DFT results

LDA predicts that ScBiFe₂O₆ (No. 146) ((0001)-plane biaxial strain: -1.5%) has an out-of-plane strain ε⊥ for the (0001) orientation of 1.987 %.
r²SCAN predicts that ThPd₂Si₂ (No. 139) ((001)-plane biaxial strain: +0.8%) has an a of 4.253 Å, a lattice parameter c of 9.936 Å, a ρ_calc of 9.261 g/cm3, a mean nearest-neighbor separation of 2.591 Å, a shortest Si–neighbor distance in the first coordination shell of 2.369 Å and a maximum first-shell bond length around silicon of 2.492 Å.
r²SCAN predicts that Ge₂SiN₄ (No. 227) has an a of 8.061 Å, a ρ_calc of 5.816 g/cm3 and a mean nearest-neighbor separation of 1.850 Å.
HSE06@PBE gives In₂SeS (No. 187) a theoretical Eg of 1.17 eV.
PET-OMat-S (machine-learned potential) gives Ba₂TiRuO₆ (No. 123) ((100)-plane biaxial strain: +1.5%) an average volume per atom of 13.4 Å^3/atom.
r²SCAN predicts that Rb₂PtC₂ (No. 164) (fixed Cs₂PtC₂ cell) has a conduction-band effective mass of 0.28 m0.
GGA-PBE predicts that Mn₃PdNi₄ (No. 65) has a ρ_calc of 8.400 g/cm3, a mean nearest-neighbor separation of 2.550 Å, an a of 5.450 Å, a length of lattice vector b of 10.84 Å, a lattice parameter c of 3.388 Å and a mean bond length between the Pd site and its 12 nearest neighbours of 2.632 Å.
GGA-PBE gives MnCu4Zn (P63mc) a formation energy from the elements of 0.09 eV atom⁻¹.
RPBE predicts that GaAlO3 (Cm) (remark: doubtful: it includes the strain energy of another functional's geometry) has a formation energy from the elements of -2.13 eV atom⁻¹.
PET-OMat-S (machine-learned potential) predicts that Ta3W2Ru5 (P2/m) (at 8 GPa) has an average volume per atom of 15.2 Å^3/atom.
PET-MAD-S 1.6 (machine-learned potential) predicts that In₄AsN₃ (No. 215) has a bulk modulus B of 106 GPa.
GGA-PBE predicts that HfZr2TiSi4 (Pm) (-3% biaxial strain in the (001) plane, other dimensions held) has a strain-induced change in total energy of 36.30 meV/atom and an average in-plane normal stress (+ tensile, − compressive) of -12.19 GPa.
PET-OMAD-S+D3(BJ) (machine-learned potential) gives Ag₂AlGaS₄ (No. 82) a shear modulus (VRH average) of 15.01 GPa, a polycrystalline Young's modulus (Hill) of 42.26 GPa, an elastic modulus C11 of 95.74 GPa, an elastic modulus C12 of 74.15 GPa, an elastic modulus C13 of 66.87 GPa and an elastic modulus C33 of 85.87 GPa.
HSEsol gives TiSiC₂ (No. 156) a theoretical minimum direct band gap of 1.583 eV.
SCAN predicts that Pb₃SnSeTe₃ (No. 123) (+1% uniaxial deformation along [110]) has a theoretical Eg of 0.00 eV.
GGA-PBEsol gives lithium oxybromide (No. 221) (fixed Li₃OCl cell) a theoretical Eg of 4.39 eV.